First-principles data

| Compound | Space group | Functional | Remark | Formation energy [eV per atom] | experiment |
|---|---|---|---|---|---|
| Ag2SbGaO4 | P-3m1 | PBEsol | - | -0.9 | - |
| K3 Rb1 S4 Tl4 | P3m1, #156 | r²SCAN | - | -0.9 | - |
| TiPt8 | I4/mmm | SevenNet-0 (machine-learned potential) | - | -0.4 | - |
| Ag1 Zn1 Zr1 | I4mm, #107 | mBEEF | - | -0.2 | - |
| BaYZn2Ge2 | P-3m1 | PBEsol | - | -0.6 | - |
| Au1 Cu3 Pd2 | P4/mmm, #123 | PBEsol | - | -0.1 | - |
| Al2 Rh1 Zr1 | P4/mmm, #123 | PBEsol | - | -0.6 | - |
| Cu2HgSiSTeSe2 | Cm | PBEsol | - | -0.3 | - |
| O3 Sr1 Ti1 | R3c, #161 | optB88-vdW | - | -3.5 | O3 Sr1 Ti1 (Pm-3m): formation enthalpy -1680.7 kJ/mol (298 K) |
| Hf5 Sc1 | P6̄2m, #189 | LDA | doubtful: it includes the strain energy of another functional's geometry | 0.0 | - |
| Ir3 Rh1 Sr2 | R3̄m, #166 | LDA | doubtful: it includes the strain energy of another functional's geometry | -0.2 | - |
| C8 Si7 Sn1 | P4̄m2, #115 | PET-OMAD-S+D3(BJ) (machine-learned potential) | - | -0.1 | - |
| Mn2C | I4/mcm | LDA | doubtful: it includes the strain energy of another functional's geometry | 0.3 | - |
| Ni3 Pd1 V8 | C2/m, #12 | r²SCAN | - | -0.1 | - |
| Al1 As8 Ga5 In2 | P3m1, #156 | PET-MAD-S 1.6 (machine-learned potential) | - | -0.4 | - |
| Au1 Cs1 K1 P1 | P2₁/m, #11 | RPA@r²SCAN | - | -0.5 | - |